Computed values

Formula & Space group & Case & Method & Remark & Result \\
\hline
monoclinic HfO$_{2}$ & - & scandium–zirconium defect pair (Sc$_{\mathrm{Hf}}$–Zr$_{\mathrm{Hf}}$), charge +1, spin 1, about C1 symmetry, nucleus: O with 3 Hf at 2.04 to 2.20 Å, 4.03 Å from the atom with the most spin & HSE06 & - & isotropic ¹⁷O hyperfine coupling a -9.80 MHz; axial ¹⁷O hyperfine coupling b (A∥ = a + 2b) -8.72 MHz; quadrupole coupling eQVzz/h of ¹⁷O -2.15 MHz; field-gradient asymmetry η 0.77; net spin on the atom (in its Voronoi cell) 0.101 electrons; net s spin on the atom (in its PAW sphere) 0.003 electrons \\
one Pd adatom at the A step of Ru(0001), the step with a square microfacet & - & - & RPBE & the same calculation in r2SCAN+rVV10 missed its lab check on barriers & hopping barrier on the upper terrace 0.155 eV; hopping barrier along the step's foot 0.477 eV; barrier for descending the step by a hop, from its upper edge 0.572 eV; Ehrlich-Schwoebel barrier by a hop (descent saddle less terrace saddle) 0.343 eV; barrier for descending the step by exchange, from its upper edge 0.992 eV; Ehrlich-Schwoebel barrier by exchange (descent saddle less terrace saddle) 0.764 eV \\
4H-SiC & P6$_{3}$mc, hexagonal & phosphorus–scandium defect pair (P$_{\mathrm{Si}}$–Sc$_{\mathrm{Si}}$), lowest-energy structure taken separately for each charge & HSE06 & not checked against measurements & lowest principal value of the elastic dipole (positive if it expands the crystal) (charge +1, Fermi level at the valence band top) 1.7 eV; middle principal value of the elastic dipole (positive if it expands the crystal) (charge +1, Fermi level at the valence band top) 11.1 eV; highest principal value of the elastic dipole (positive if it expands the crystal) (charge +1, Fermi level at the valence band top) 15.0 eV \\
hydroxylated hexagonal La$_{2}$O$_{3}$(0001) at a coverage of 10.0 OH per nm² & - & reaction O-H* + Zr(NEtMe)4 → O-Zr(NEtMe)3* + HNEtMe (first ligand exchange), 1.20 nm² surface cell & ωB97M-V//r2SCAN+rVV10 & r2SCAN+rVV10 missed its lab check on barriers; crowded by its periodic images; includes a rearrangement after desorption & overall barrier (largest rise from any state to a later one, desorption included) 0.34 eV \\
a shorted capacitor of wurtzite Al0.67Sc0.33N (0001) on Mo(110) and under Ru(0001) & - & 8 cation planes thick, ordered alloy with zigzag chains of the rarer cation, bcc Mo and hcp Ru strained to fit the film, abrupt single-domain model, polarized away from the top interface, at the interface that the polarization points toward & r2SCAN+rVV10 & not checked against measurements & areal density of contacts from the film's Sc to the electrode's Mo 18.1 per nm²; shortest length of contacts from the film's Sc to the electrode's Mo 2.79 Å; mean length of contacts from the film's Sc to the electrode's Mo 3.50 Å \\
Si$_{22}$C$_{22}$O$_{33}$H$_{66}$ model of organosilicate glass (SiCOH) with a methyl-to-silicon ratio of 1 & - & reaction Si-CH3 + HBr → Si-Br + CH4 of one molecule with one Si-CH3 bond, for one 1.84 Å Si–C bond selected for low transition-state energy, attacked Si coordinated by 3 O and 1 C, leaving C by 3 H and 1 Si, at 111°, 111° and 112° to the breaking bond & rev-vdW-DF2 on r2SCAN+rVV10 geometries & not checked against measurements; the glass is a bond-switching model & energy of the molecule beside the bond before it reacts (relative to the free gas and the empty glass) -0.50 eV \\
hydroxylated m-ZrO$_{2}$(001) [7.5 bridging OH nm⁻², 1.9 OH nm⁻² → F] & - & reaction OH(surface) + 1/2 F2(g) → F(surface) + 1/2 O2(g) + 1/2 H2(g), 1.07 nm² surface cell & rev-vdW-DF2//r2SCAN+rVV10 & not checked against measurements & mean reaction energy (from zero up to this coverage) -0.74 eV \\
α-Al$_{2}$O$_{3}$(0001) hydroxylated to 15.3 bridging OH/nm² & - & reaction O-H* + TiF4 → O-TiF3* + HF (first ligand exchange), 1.37 nm² supercell & r2SCAN+rVV10 & - & zero-point correction to the activation barrier (from the adsorbed state) -0.10 eV; zero-point correction to the transition-state energy (relative to the separated reactants) -0.06 eV; zero-point correction to the adsorption energy before reaction 0.04 eV; zero-point correction to the reaction energy (from the separated reactants to the separated products) -0.08 eV \\
β-Si$_{3}$N$_{4}$(0001) functionalized with 6.0 NH$_{2}$ and 6.0 NH per square nanometer & - & reaction N-H* + Si3H8 → N-SiH2(SiH3)* + SiH4 (first ligand exchange), 1.50 nm² supercell & r2SCAN+rVV10 & - & zero-point correction to the adsorption energy before reaction 0.03 eV; zero-point correction to the reaction energy (from the separated reactants to the separated products) -0.08 eV \\
the reaction Al(EtCp)(CH3)* → Al(CH3)* + (EtCp)* on Al/Ru-terminated RuAl(110) & - & - & harmonic transition-state theory on rev-vdW-DF2 & this method missed its lab check on barriers; an adsorbate's ring lies on the surface, and has nearly left its metal & log10 of the forward rate constant in s⁻¹ (200 °C) 12.0; log10 of the forward rate constant in s⁻¹ (300 °C) 12.2; log10 of the forward rate constant in s⁻¹ (400 °C) 12.3 \\
SiC (polytype 4H, P63mc) with 3.8×10²⁰ cm⁻³ of In impurities at 0.781% occupancy of the C sublattice & - & periodic supercell, dopant charge state q = 0, h site next to 4 Si, undoped r2SCAN cell parameters, site point group 3m, SOC not included & LAK on r2SCAN geometries & not checked against measurements; another form is close in energy, and other methods may prefer it & share of the conduction band edge on In 2.0 %; spin splitting of the conduction band edge (minority minus majority) 0.007 eV \\
β-gallium oxide & C2/m, #12 & substitutional Tc impurity at the Ga site, charge +1, spin 3/2, on the Ga site with 6 O at a mean 2.00 Å, about Cs symmetry, nucleus: Tc with 6 O at 1.97 to 2.05 Å, part of the defect and with the most spin & DD-PBE0 on HSE06 geometries & not checked against measurements & quadrupole coupling eQVzz/h of ⁹⁹Tc -13.2 MHz \\
amorphous In-Ga oxide (In:Ga = 1:2) & - & Ga atom (bonded to 5 O; 3.42 Å from the defect) at interstitial H (charge -1; as H on metal; nearest metals Ga at 1.7 Å, Ga at 1.9 Å, In at 3.3 Å, Ga at 3.4 Å and Ga at 3.4 Å) & LAK on r2SCAN geometries & such values missed their lab check; a learned potential made the glass; usually not the lowest form at this charge & quadrupole coupling C_Q of ⁷¹Ga -25.2 MHz \\
Ni(CH2CHCH2)Cp adsorbed on Al/Ni-terminated NiAl(110) precovered with 22.4 Ni per nm² & - & surface cell area 0.94 nm² & optB88-vdW//rev-vdW-DF2 & the same calculation in rev-vdW-DF2 missed its lab check on clean surfaces; it binds differently on the clean surface & change in adsorption energy from the clean surface (positive if weaker) -2.63 eV \\
N_O near the Al$_{2}$O$_{3}$/GaN(0001) interface & - & z = 1.1 Å into the a-Al$_{2}$O$_{3}$ from interface 1, GaN Ga face (0001) against amorphous Al$_{2}$O$_{3}$, coordinated by 2 Al and 1 Ga & HISS & one site in one model; includes a wider rearrangement of the stack; not converged with the cell's size; its depth differs with its charge; the same calculation in HSE06 missed its lab check & effective correlation energy U (charge +3) 0.24 eV; effective correlation energy U (charge +2) 1.10 eV \\
V_As near the interface of coherently strained Al$_{0.25}$Ga$_{0.75}$As on GaAs(001) & - & GaAs side of interface 1, depth 9.2 Å, 4 Ga first neighbours & HSE06 & one site in one model; this method missed its lab check & effective correlation energy U (charge +2) -0.32 eV; effective correlation energy U (charge +1) 0.98 eV; effective correlation energy U (charge 0) -0.15 eV \\
Mo_Si substitutional defect at the (131) twin boundary in C54-type TiSi$_{2}$ & - & Γ = 1/0.73 atoms/nm², orthorhombic axes labelled so that a < b < c & RPBE & not checked against measurements & Rice-Wang change in the work of separation per solute atom (negative if embrittling) (solute left where the cleavage finds it) 0.25 eV \\
wurtzite AlN & P63mc & interstitial O, net spin 1 μB at charge +1 and 0 μB at charge 0 & HSE06 & the same atoms are lower as another defect & transition level above valence band (+1/0) 1.08 eV; transition level below conduction band (+1/0) 4.51 eV \\
(CH$_{3}$)$_{3}$CNH adsorbed on aluminum-terminated Al$_{3}$Ta(110) after deposition of 17.2 at./nm² of aluminum & - & surface cell area 1.4 nm² & rev-vdW-DF2 & - & net Bader charge on the adsorbate -0.94 e; work function change on adsorption -0.55 eV; highest harmonic wavenumber of the adsorbate 3187 cm-1 \\
ZrN & Fm-3m, cubic & vacancy-assisted iron migration, substitutional on the N site, paired with a N vacancy, chemical potentials limited by the elemental phases or spontaneous vacancy formation, competing compounds neglected & optB86b-vdW on r2SCAN geometries & the same calculation in r2SCAN missed its lab check; diffusion in real samples may be far faster & activation energy of diffusion with equilibrium vacancies (Zr-rich) 2.74 eV; activation energy of diffusion with equilibrium vacancies (N-rich) 5.56 eV \\
a-In–Ga–Zn–O with cation ratio In:Ga:Zn = 3:2:1 & - & mean spectrum of 64 random O atoms, free of defects, 1 eV spectral broadening, measured ZnO peak used as the energy calibration standard & LAK with a full core hole on r2SCAN geometries & such values missed their lab check; a learned potential made the glass & onset of the O K-edge absorption (where the cross-section reaches 0.25 Mb) 531.80 eV; centroid of the O K-edge absorption (over 528 to 548 eV) 538.48 eV; peak energy of the O K-edge absorption (the only peak) 534.0 eV \\
amorphous InGaZnO$_{4}$ quenched at 270 K/ps & - & Ga atom (neighbours O at 1.87, 1.87 and 1.87 Å; H at 1.53 Å; nearest metal Zn at 3.02 Å; 1.53 Å from the defect) at an O vacancy with one H 4.6 Å away (charge +1; as H on metal; the missing O was bonded to 1 In and 3 Zn; the metals nearest to the vacant site are Zn at 1.9 Å, Zn at 2.3 Å, In at 2.6 Å, Zn at 2.9 Å and Ga at 3.2 Å) & LAK on r2SCAN geometries & such values missed their lab check; a learned potential made the glass; includes a lasting rearrangement of the glass & quadrupole coupling C_Q of ⁷¹Ga -29.0 MHz; field-gradient asymmetry η 0.16 \\
4H polytype of SiC (P6₃mc) with beryllium substituted for 2.78% of its carbon atoms (1.3×10²¹ dopants per cm³) & - & r2SCAN cell dimensions of the dopant-free crystal, periodic neutral dopants, k site 4-fold coordinated by Si, local point group 3m, spin-orbit effects excluded & r2SCAN & not checked against measurements; another form is close in energy, and other methods may prefer it & shift on doping of the lowest level into which the conduction band edge splits (minority spin) 0.089 eV; spectral weight of the lowest level into which the conduction band edge splits (minority spin) 60 %; shift on doping of the second-lowest level into which the conduction band edge splits (minority spin) 0.278 eV; spectral weight of the second-lowest level into which the conduction band edge splits (minority spin) 35 % \\
HCOOH* dissociation to HCOO* + H* on (CH$_{3}$)$_{3}$CN/Mo(321) with 3.0 (CH$_{3}$)$_{3}$CN species/nm² & - & surface cell area 1.67 nm² & optB88-vdW//rev-vdW-DF2 & the same calculation in rev-vdW-DF2 missed its lab check on clean surfaces' barriers; the layer rearranges into a higher form than its reference, and a lower one may exist; the layer has a lower arrangement that the search missed; counts from the reactant's rearranged layer; the search may have missed a lower arrangement of the layer & reverse activation barrier from the separately adsorbed products 2.39 eV \\